DFT results

1. α-Ga$_2$O$_3$ (R-3c) with Nb at 3.12% of the Ga positions and a dopant density of 1.3 × 10²¹ /cm³, regularly spaced neutral dopants, constrained to the pristine r2SCAN cell, no SO coupling: TASK on r2SCAN geometries (remark: not checked against measurements) share of the conduction band edge on Nb 0.4 %, spin splitting of the conduction band edge (minority minus majority) 0.033 eV